Calculated properties

Crystal, Space group, Functional, Shear modulus (Hill average) [GPa], Young's modulus (Hill average) [GPa], Highest zone-centre vibration of the computed cell [cm⁻¹], Energy of mixing from Fe7Co and Fe7Ni in the P4/mmm structure [meV/atom], Poisson's ratio (Hill average)
Fe14CoNi, I4/mmm, SevenNet-0 (machine-learned potential), 48.26, 129.9, 293.1, 2.601, 0.346